Calculated properties

MgTlAs (P4/nmm)
functional: DFT-r2SCAN
mass per unit volume: 6.57 g/cm^3
decomposition energy ΔE_d (compound minus competing phases): 42 meV atom⁻¹
cohesion energy: 2.64 eV per atom

ordered GaGe0.5Si0.5Se (R3m)
functional: r²SCAN+rVV10
bulk modulus K: 40 GPa

ordered PtTe1.5S0.5 (P-3m1), (0001)-oriented surface
functional: r²SCAN+rVV10
WF: 4.4 eV

In3Al7Sb10 (C222)
functional: r²SCAN+rVV10
volume: 31 Å³/atom

Y4ZrN4F2 (P-3m1)
functional: r²SCAN+rVV10
E_f: -2.6 eV per atom

Pb2Mn3O8 (C2/m)
functional: r²SCAN+U+rVV10
modulus of rigidity: 39 GPa
Young's modulus: 101 GPa

calcite-type scandium borate (R-3c), (10-17)-oriented surface
functional: DFT-r2SCAN
surface energy per unit area: 1.2 J/m²

RbScF4 (Cmc2_1)
functional: DFT-HSE06
computed E_g: 8.7 eV